Simulation summary

Si(001)-(2×1):Cl with rebonded SB steps, reaction GeH4(g) + Cl* → H* + GeH3Cl(g) (exchange with a surface group; the two bonds swap partners) at a surface Si atom that is rebonded to a step, 4.73 nm² slab cell
functional: ωB97M-V//r2SCAN+rVV10 with a CCSD(T) cluster correction
remark: not checked against measurements
ΔE_ads before reaction (negative if bound): -0.33 eV
energy of the separated products relative to the separated reactants: 0.23 eV
product-complex energy relative to the separated reactants (products adsorbed, not yet desorbed): -0.05 eV
desorption energy of the gaseous product: 0.27 eV

NH2-covered α-cristobalite SiO2(101) (4.9 groups per 100 Å²), reaction N-H* + Zr(NMe2)4 → N-Zr(NMe2)3* + HNMe2 (first ligand exchange), 1.63 nm² slab cell
functional: HSE06-D3(BJ)//r2SCAN+rVV10
remark: not checked against measurements; the surface is metastable, as it has a lower form
ΔE_ads before reaction (negative if bound): -1.03 eV
energy of the separated products relative to the separated reactants: -0.53 eV
reaction energy at the most stable site found, from separated reactants to separated products: -0.87 eV
product-complex energy relative to the separated reactants (products adsorbed, not yet desorbed): -1.48 eV
desorption energy of the gaseous product: 0.95 eV